Simulation summary

crystal	system	functional	remark	0 K thermochemical limit for the reaction [eV]
gas-phase ion-pair formation e⁻ + AlCl3(PMe3) → AlCl2(PMe3)⁺ + Cl⁻ + e⁻	-	B2GP-PLYP-D3(BJ)//ωB97X-D3(BJ)	not checked against measurements	7.35
the gas-phase dissociative ionization e⁻ + SbOF3 → SbF3 + O⁺ + 2 e⁻	-	CCSD(T)//ωB97X-D3(BJ)	not checked against measurements	15.63
gas-phase EI fragmentation of Mn(allyl) giving Mn⁺ + allyl• + 2e⁻	-	PBE0-D3(BJ)//ωB97X-D3(BJ)	not checked against measurements	8.41
gas-phase dissociative electron attachment e⁻ + Zr(NMe2)(OH)3 → Zr(OH)3⁻ + NMe2	-	B2GP-PLYP-D3(BJ)//ωB97X-D3(BJ)	not checked against measurements	3.46
gas-phase dissociative ionization e⁻ + AlH2(vinyl) → AlH2⁺ + C2H3 + 2 e⁻	-	CCSD(T)//ωB97X-D3(BJ)	not checked against measurements	11.00
dissociative (e,2e) reaction of gas-phase MnI(CO)3 leading to neutral Mn(CO)3 and the I⁺ ion	-	B2GP-PLYP-D3(BJ)//ωB97X-D3(BJ)	not checked against measurements; includes a large, rough spin-orbit shift; a ground state's spin is unsure; spin-contaminated	14.01
dissociative (e,2e) reaction of gas-phase CH2Br2 leading to neutral CH2Br and the Br⁺ ion	-	CCSD(T)//ωB97X-D3(BJ)	-	14.39
ionizing electron–Se(SH) collision yielding SH⁺ + Se + 2e in the gas phase	-	CCSD(T)//ωB97X-D3(BJ)	not checked against measurements	12.94
gas-phase dissociative electron attachment e⁻ + AsCl2(NEt2) → AsCl2⁻ + NEt2	-	ωB97M-V//ωB97X-D3(BJ)	not checked against measurements; a ground state's spin is unsure	0.75
the gas-phase dissociative electron attachment e⁻ + PH(NMe2) → P(NMe2) + H⁻	-	PBE0-D3(BJ)//ωB97X-D3(BJ)	not checked against measurements	2.55
gas-phase dissociative electron attachment e⁻ + Zr(vinyl)Cl3 → ZrCl3⁻ + C2H3	-	PBE0-D3(BJ)//ωB97X-D3(BJ)	not checked against measurements; a ground state's spin is unsure	2.02
gas-phase dissociative ionization e⁻ + Ta(NEt)F3 → Ta(NEt)F2⁺ + F + 2 e⁻	-	r2SCAN-D4//ωB97X-D3(BJ)	not checked against measurements	14.41
InCl3⁻ + H2O channel of dissociative attachment to InCl3(OH2) in the gas phase	-	r2SCAN-D4//ωB97X-D3(BJ)	not checked against measurements	-1.71
gas-phase ion-pair formation e⁻ + ZrF4(NMe3) → ZrF4⁻ + NMe3⁺ + e⁻	-	r2SCAN-D4//ωB97X-D3(BJ)	not checked against measurements	8.01
electron-impact dissociative attachment of C2H4 gas forming C2H3 and H⁻	parent molecule: ethylene	CCSD(T)//ωB97X-D3(BJ)	not checked against measurements	3.98
GeHI2⁺ formation from gas-phase GeHI3 (e⁻ + GeHI3 → GeHI2⁺ + I + 2e⁻)	-	PBE0-D3(BJ)//ωB97X-D3(BJ)	not checked against measurements	10.15
electron-impact dissociative attachment of IrOI2 gas forming IrOI and I⁻	-	ωB97M-V//ωB97X-D3(BJ)	not checked against measurements; a ground state's spin is unsure; spin-contaminated	-0.80
the gas-phase dissociative electron attachment e⁻ + WCl2 → WCl⁻ + Cl	-	CCSD(T)//ωB97X-D3(BJ)	not checked against measurements; a ground state's spin is unsure	2.81
the gas-phase dissociative ionization e⁻ + HfCl2(OiPr) → HfCl(OiPr) + Cl⁺ + 2 e⁻	-	B2GP-PLYP-D3(BJ)//ωB97X-D3(BJ)	not checked against measurements; the spin-orbit correction may lower a closed shell slightly too much	17.99
dissociative (e,2e) reaction of gas-phase C2F3Br leading to neutral CF2CBr and the F⁺ ion	parent molecule: bromotrifluoroethylene	PBE0-D3(BJ)//ωB97X-D3(BJ)	-	22.34
the gas-phase dissociative ionization e⁻ + AsO2I → AsO2 + I⁺ + 2 e⁻	-	CCSD(T)//ωB97X-D3(BJ)	not checked against measurements	11.82
gas-phase DI process e⁻ + SeCl(NH2) → 2e⁻ + SeCl⁺ + NH2	-	r2SCAN-D4//ωB97X-D3(BJ)	not checked against measurements	11.73
gas-phase dissociative electron attachment e⁻ + MoCp2(OMe)2 → MoCp(OMe)2⁻ + Cp	-	B2GP-PLYP-D3(BJ)//ωB97X-D3(BJ)	not checked against measurements	1.96
the gas-phase dissociative ionization e⁻ + CHFBr2 → CFBr2⁺ + H + 2 e⁻	-	PBE0-D3(BJ)//ωB97X-D3(BJ)	-	11.95
dissociative (e,2e) reaction of gas-phase HOBr leading to neutral BrO and the H⁺ ion	-	B2GP-PLYP-D3(BJ)//ωB97X-D3(BJ)	not checked against measurements	17.66
the gas-phase dissociative electron attachment e⁻ + SbCl2 → SbCl⁻ + Cl	-	B2GP-PLYP-D3(BJ)//ωB97X-D3(BJ)	not checked against measurements	1.70
reaction WSF4(g) + e⁻ → WSF3⁺(g) + F⁻(g) + e⁻	-	CCSD(T)//ωB97X-D3(BJ)	not checked against measurements	10.02
electron-impact dissociative attachment of ZnClBr gas forming ZnCl and Br⁻	-	ωB97M-V//ωB97X-D3(BJ)	not checked against measurements	0.57
the gas-phase dissociative ionization e⁻ + SiH3(SMe) → SiH2(SMe) + H⁺ + 2 e⁻	-	r2SCAN-D4//ωB97X-D3(BJ)	not checked against measurements	17.19
electron-impact dissociative attachment of SiCl3(NH2) gas forming SiCl2(NH2) and Cl⁻	-	ωB97M-V//ωB97X-D3(BJ)	not checked against measurements	1.25
reaction CO(OH)2(g) + e⁻ → C(OH)2⁺(g) + O⁻(g) + e⁻	parent molecule: carbonic acid	B2GP-PLYP-D3(BJ)//ωB97X-D3(BJ)	not checked against measurements	14.22
the gas-phase dissociative electron attachment e⁻ + BHCl → BH⁻ + Cl	-	r2SCAN-D4//ωB97X-D3(BJ)	not checked against measurements	4.45